Simulation summary

hexagonal Pd2BiTe in P-6m2 / PBEsol / lowest q = 0 optical phonon frequency ν_opt (minus sign if imaginary) 87.64 1/cm
monoclinic Fe2Co3Mn4 in C2/m, fixed Fe2Co3Pt4 cell / PBEsol / electronic DOS in a window of about ±0.2 eV centered on the Fermi energy 1.574 states/eV per atom / spin polarization around the Fermi energy 6.68 % / largest local spin magnetic moment μ_spin 3.080 Bohr magnetons
A15 V3Sn in Pm-3n, -1.2% uniaxial strain along [111] / LDA / calculated band gap 0.00 eV [measured: unstrained V3Sn (A15, Pm-3n): band gap = 0 eV (a metal, no gap)]
orthorhombic Mg6S5Se in C222 / LDA (remark: doubtful: it includes the strain energy of another functional's geometry) / enthalpy of formation -1.39 eV atom⁻¹
rhombohedral Sr8Ir4CoCu3 in R3m / SevenNet-0 (machine-learned potential) (remark: without LO-TO splitting) / highest phonon wavenumber at q = 0 (without LO–TO splitting) 203 1/cm
orthorhombic Al2Se3 in Pna2_1, under uniaxial strain of +1.6% in the [100] direction, other dimensions fixed / PET-OMAD-S+D3(BJ) (machine-learned potential) / E_strain 1.990 meV per atom / uniaxial tensile stress (negative in compression) 1.876 GPa
tetragonal CoZr4N5 in I4/m, alternating spin-up and spin-down (110) planes / HSE06 / V/N 11.6 Å³ per atom
Fr3RbK2Bi2 in P3m1 / PET-MAD-S 1.6 (machine-learned potential) / lowest q = 0 optical phonon frequency ν_opt (minus sign if imaginary) 27.08 1/cm
trigonal Ca3Ga3Sn2VO14 in P321, fixed Ca3Al3Sn2VO14 cell / PBEsol+DMFT / long-time d-shell moment in the paramagnet (maximum over sites) 0.053 Bohr magnetons / maximum short-time (τ = 0) d-shell moment 1.441 Bohr magnetons
Ba2ZnAl in Imm2, -2.25% biaxial strain in the (100) plane, other dimensions held / r2SCAN (remark: doubtful: the k-mesh, or the interpolation on it, may be too coarse) / distance from zinc to the closest atom in its first coordination shell 2.546 Å / longest Zn bond length in the first coordination shell 2.546 Å
MoIr3Pt2 in C2/m / HSE06 / V/N 14.5 Å³ per atom
trigonal K3BiAs6Se12 in P-3, under uniaxial strain of +1% in the [1-100] direction / HSE06 / calculated Eg^dir 2.127 eV
tetragonal RhCo3Ni2Al6 in I4/mmm / PBEsol / stiffness matrix element C13 169.6 GPa / stiffness matrix element C33 214.5 GPa / stiffness matrix element C44 134.3 GPa / largest local spin magnetic moment μ_spin 0.282 Bohr magnetons / Poisson's ratio (Hill) 0.319 / polycrystalline longitudinal sound velocity 6.643 km/s
Y2Si2O7 in P21/m, -2% biaxial strain in the (001) plane / PBEsol / calculated Eg^dir 5.295 eV
tetragonal ZrNbSi2Bi2 in P4mm, under uniaxial strain of -2.4% in the [001] direction / r2SCAN / mean ε_trans 0.688 %
rhombohedral CdSc2SnO6 in R3, under uniaxial strain of -0.5% in the [0001] direction / PBEsol / median photon energy of the optical transitions 7.460 eV / E_strain 0.198 meV per atom / uniaxial tensile stress (negative in compression) -0.813 GPa